Ga2TeS (C2/m), sheet, 2 layers by LDA (VWN) => electron effective mass m* 0.17 m_e
Ba2TlPCl2 (P-6m2) by GLLB-SC => electron effective mass m* 0.56 m_e